DFT results

| formula | symmetry | theory | K_0 [GPa] |
|---|---|---|---|
| tetragonal Be1 C1 Ca1 | No. 129 | r²SCAN | 49 |
| NiCu6Sn2 | P3m1 | r²SCAN | 140 |